Simulation summary

| Crystal | System | Method | Remark | Result |
|---|---|---|---|---|
| amorphous indium gallium oxide with an atomic In:Ga ratio of 1:2 | Ga atom (bonded to 4 O at 1.79 to 1.87 Å), quenched structure 4, no defects | HSE06 on r²SCAN geometries | such values missed their lab check; a learned potential made the glass | C_Q(⁷¹Ga) -19.7 MHz |
| (001)-oriented polar orthorhombic Hf₀.₅Zr₀.₅O₂ (space group Pca2_1) between short-circuited (111)-oriented gold electrodes | 8 cation planes thick, ordered alloy, fcc Au strained to fit the film, abrupt single-domain model, polarization counted from cubic fluorite, polarized from bottom to top, with one O moved from the film's outermost layer into the electrode at the top interface, one per 79 Å², neutral cell, planes counted from the interface that the polarization points away from | r²SCAN+rVV10 | not checked against measurements; an electrode reconstructed; the defect may be spread over several sites | g(EF) for cation layer 1 0.011 per eV per cation; g(EF) for cation layer 2 0.00088 per eV per cation; g(EF) for cation layer 3 5.9e-05 per eV per cation; g(EF) for cation layer 4 7e-06 per eV per cation; g(EF) for cation layer 5 2.4e-05 per eV per cation; g(EF) for cation layer 6 0.00026 per eV per cation |